Formula & Symmetry & Case & Method & Density of states within about 0.2 eV of the Fermi energy [states/eV per atom] \\
\hline
MgCuAl4 & C2/m & on the lattice of MgAgAl4 & MS2 & 0.375 \\
L12 Ti$_{3}$Al & - & - & HISS & 0.622 \\